Calculated properties

Within r²SCAN ΔSCF on r²SCAN+rVV10 geometries, an N atom (in C8H24MoN4; bonded to 2 C and Mo, and to Si of the surface) of reacted Mo(NMe2)4 (inserted into a surface Si-O bond) on amorphous SiO2 with 4.1 F atoms/nm² (adsorbed at an areal density of 0.69/nm²) (remark: not checked against measurements; one small patch, and a learned potential made the glass; the surface is metastable, as it has a lower form; other products may be lower) is found to have a core-level N 1s binding-energy shift (relative to N bonded to 2 C and Mo in gaseous Mo(NMe2)4) of 1.96 eV, an initial-state part of the N 1s shift (relative to N bonded to 2 C and Mo in gaseous Mo(NMe2)4) of 2.12 eV and a final-state (screening) part of the N 1s shift (relative to N bonded to 2 C and Mo in gaseous Mo(NMe2)4) of -0.16 eV.
Within DD-r²SCAN, Te incorporated on the O sublattice in alpha-Al2O3 (spin-polarized, total moment 1 μB at charge state +3 and 0 μB at charge state +2, not the lowest-energy structure but a metastable one at charge state +2) (remark: one charge is never the lowest (negative U)) is found to have a transition level above valence band (+3/+2) of 4.67 eV and a transition level below conduction band (+3/+2) of 5.48 eV.